When a sheet of HfZr3S8 (R-3m) (3 layers) is calculated with DFT (LDA), the cleaving energy is 0.28 J/m2.
When a 2D sheet of ordered In0.5Ga0.5Se (P3m1) (3-layer) is calculated with PET-OMAD-S+D3(BJ) (machine-learned potential), the cleaving energy is 0.49 J/m2.